We ran PBE on Er4Co2P5 (P-3m1) and found that its a is 3.849 angstrom and its unit-cell edge length c is 16.10 angstrom. When LiBeP (P4/nmm) (+0.5% biaxial strain in the (001) plane) is calculated with PET-OMAD-S (machine-learned potential), the E_strain is 0.323 meV atom⁻¹ and the mean biaxial stress (tension positive) is 0.805 GPa. When Hf3Ta3Al6C10 (P-3m1, #164) is calculated with PBEsol, the crystallographic density Dx is 8.992 g/cm3, the mean NN distance is 2.100 angstrom, the a is 3.282 angstrom, the unit-cell edge length c is 26.92 angstrom and the Ta-site bond distance averaged over the first neighbor shell is 2.246 angstrom. We ran r2SCAN+D3(BJ) on In2TeSe (P6_3mc, #186) and found that its mean atomic volume is 32.8 Å³ per atom. When InBN2 (Cm) (+1% uniaxial strain along [010]) is calculated with r2SCAN, the a is 12.96 angstrom, the cell length b is 2.805 angstrom, the unit-cell edge length c is 5.306 angstrom, the crystallographic density Dx is 5.585 g/cm3, the mean NN distance is 1.652 angstrom and the min. N–1NN distance is 1.469 angstrom. We ran GLLB-SC on AgGaSeTe (Cc) (+1.2% biaxial strain in the (001) plane) and found that its electron band mass is 0.07 m_0. When In5AlN2Sb4 (P3m1) is calculated with PBE, the DOS within ~0.4 eV of EF is 0.196 states/eV per atom. When Ga2AlAs2Bi (I-4m2) is calculated with PBEsol+D3(BJ), the mean atomic volume is 24.8 Å³ per atom. When InAlPAs (R3m, #160) is calculated with GFN1-xTB (tight binding), the mean atomic volume is 23.6 Å³ per atom. We ran PBEsol on GaSb (I-4m2) (-0.75% uniaxial strain along [110]) and found that its mean atomic volume is 22.7 Å³ per atom. When MgHg2O3 (Cmc2_1, #36) is calculated with MACE-MPA-0 (machine-learned potential) (remark: without LO-TO splitting), the maximum zone-center phonon frequency (no LO-TO splitting) is 506 cm⁻¹. When rutile titanium dioxide (P4_2/mnm, #136) is calculated with r2SCAN, the wavenumber of the lowest-lying optical phonon at the Brillouin zone centre (negative if imaginary) is 77.78 cm⁻¹.